We ran vdW-DF2 on orthorhombic La<sub>4</sub>SbSe<sub>2</sub>S (space group Fmmm) (remark: doubtful: it includes the strain energy of another functional's geometry) and found that its ΔH<sub>mix</sub> relative to La<sub>4</sub>SbSe<sub>3</sub> (Pmmm) and La<sub>4</sub>SbS<sub>3</sub> (Pmmm) is 7.661 meV atom⁻¹.